Computed values

Ga5ZnNb2 in Cmmm, lattice fixed to that of Hf2ZnGa5 by HSE06 → calculated band gap 0.00 eV
AgLiSn2Br6 in R3, on the lattice of NaLiSn2Br6 by LDA → calculated band gap 2.63 eV